DFT results

Formula; System; Functional; Remark; Quadrupole coupling constant C_Q of ¹¹⁵In [MHz]; EFG tensor asymmetry
amorphous In-Ga-Zn oxide (In:Ga:Zn = 4:1:1); "In atom (with a share of the trapped electrons; neighbours O at 2.16, 2.16, 2.21, 2.23 and 2.26 Å; nearest metal Ga at 2.93 Å; 3.87 Å from the defect) at interstitial H (charge -1; as a hydroxyl; nearest metals In at 2.4 Å, Ga at 2.5 Å, In at 2.5 Å, In at 2.6 Å and Zn at 2.7 Å)"; HSE06 on r2SCAN geometries; "such values missed their lab check, which had only other elements; a learned potential made the glass; it may ionize in a larger cell; metals trap two of the electrons, and in HSE06 such forms are almost never as stable as charge +1; includes a lasting rearrangement of the glass"; 112; 0.25
a-InGaZnO (In:Ga:Zn = 3:1:1); "In atom (with a share of the trapped electrons; neighbours O at 2.22, 2.25, 2.29 and 2.44 Å; nearest metal Ga at 2.60 Å; 2.46 Å from the defect) at an O vacancy holding one H (charge -1; as H on metal; the missing O was bonded to 4 In; nearest metals In at 2.2 Å, In at 2.3 Å, In at 2.5 Å, In at 2.6 Å and Ga at 3.5 Å)"; r2SCAN meta-GGA; "such values missed their lab check, which had only other elements; a learned potential made the glass; it may ionize in a larger cell; metals trap two of the electrons, and in HSE06 such forms are almost never as stable as charge +1; the sign means little, as η is near 1"; -393; 0.90